Calculated properties

hexagonal Ce$_2$N$_2$Se (space group P6$_3$/mmc, no. 194) by r2SCAN shifted to the HSE06 gap => n$_{⊥c}$ (λ = 589 nm) 4.36, refractive index n$_c$ at 589 nm 4.45
monoclinic UAg$_2$LiS$_4$ (space group P2/m, no. 10) by r2SCAN shifted to the HSE06 gap => n (E ∥ b, λ = 589 nm) 3.33, n (λ = 589 nm, E at 42° to c) 3.32, real part of the refractive index at 589 nm with the electric field 25° off the a axis 4.11
tetragonal ZnFr$_2$F$_5$ (space group P4/mmm, no. 123) by r2SCAN shifted to the HSE06 gap => n$_{⊥c}$ (λ = 589 nm) 1.91, refractive index n$_c$ at 589 nm 1.50
monoclinic C$_6$H$_4$Br$_2$O (space group P2$_1$/c, no. 14) by r2SCAN+rVV10 shifted to the HSE06 gap => n (E ∥ b, λ = 589 nm) 1.75, n (λ = 589 nm, E at 24° to c) 1.93, real part of the refractive index at 589 nm with the electric field 22° off the a axis 2.00
monoclinic Li$_3$WP$_2$O$_8$ (space group C2/m, no. 12) by r2SCAN+U shifted to the HSE06 gap => n (λ = 589 nm, E at 22° to c) 1.82, real part of the refractive index at 589 nm with the electric field 22° off the a axis 1.85, refractive index at 589 nm in a direction 5° from the b axis 1.85
monoclinic W$_3$SnCs$_2$O$_{12}$ (space group C2, no. 5) by r2SCAN shifted to the HSE06 gap => n (E ∥ b, λ = 589 nm) 2.04, n (λ = 589 nm, E at 51° to c) 2.09, real part of the refractive index at 589 nm with the electric field 17° off the a axis 2.12
monoclinic Cd$_2$Rb$_2$SeS$_2$ (space group C2/m, no. 12) by r2SCAN+rVV10 shifted to the HSE06 gap => n (λ = 589 nm, E at 25° to c) 2.16, n (E ∥ b, λ = 589 nm) 2.25, real part of the refractive index at 589 nm with the electric field 60° off the a axis 2.43
monoclinic CdMg$_2$O$_3$ (space group Cc, no. 9) by r2SCAN shifted to the HSE06 gap => refractive index n$_c$ at 589 nm 1.86, n (E ∥ b, λ = 589 nm) 1.87, n(589 nm) for E ⊥ bc 1.87
triclinic Nb$_{10}$Ti$_2$Ba$_6$Si$_8$O$_{51}$ (space group P1, no. 1) by r2SCAN shifted to the HSE06 gap => n (λ = 589 nm, E at 29° to c) 1.98, index of refraction at 589 nm approximately perpendicular to the bc-plane 1.98, refractive index at 589 nm in a direction 36° from the b axis 2.04
monoclinic Sn$_2$SrRb$_2$S$_4$ (space group C2/m, no. 12) by r2SCAN+rVV10 shifted to the HSE06 gap => real part of the refractive index at 589 nm with the electric field 28° off the a axis 2.21, n (λ = 589 nm, E at 57° to c) 2.44, n (E ∥ b, λ = 589 nm) 4.09
rhombohedral UHo$_3$Tl$_3$S$_8$ (space group R$\bar{3}$m, no. 166) by r2SCAN+rVV10 shifted to the HSE06 gap => n$_{⊥c}$ (λ = 589 nm) 2.48, refractive index n$_c$ at 589 nm 2.45
monoclinic SnRbICl$_2$ (space group P2$_1$/m, no. 11) by r2SCAN+rVV10 shifted to the HSE06 gap => n(589 nm, E ⊥ ab) 1.92, n (E ∥ b, λ = 589 nm) 2.01, refractive index n$_a$ at 589 nm 2.94